Computed values

Formula	Space group	Method	Energy separation between the two highest valence bands [eV]
trigonal Rb3Ag2CeCl9	P-3m1, trigonal	r2SCAN+rVV10	0.00
MgGaBr3	Pnma	r2SCAN+rVV10	0.00
Al2S3	Cc	r²SCAN	0.73
tetragonal CsRbTl2Br8	I-4, tetragonal	r2SCAN+rVV10	0.00
monoclinic C10H8Br2CdI2N2	P21/c, monoclinic	r2SCAN+rVV10	0.00
orthorhombic Ag2GeTeS2	Imm2, orthorhombic	r2SCAN+rVV10	0.33
Ca2ScSbO6	C2/m	r²SCAN	0.14
Rb2KAl3F12	R-3m	r²SCAN	0.00
monoclinic RbKCdBr4	P21/m, monoclinic	r2SCAN+rVV10	0.00
monoclinic CaReO4I	C2/m, monoclinic	r2SCAN+rVV10	0.25
Ca5Te4S	Immm	r2SCAN+rVV10	0.13
trigonal Ba6N3HCl2	P-3m1, trigonal	r2SCAN+rVV10	0.00